Within HSE06+D3(BJ), HfTiSn2S4Se4 [P1] is found to have an energy relative to the composition-weighted average of TiSnS2Se2 and HfSnS2Se2 in their Cm forms of 2.644 meV/atom.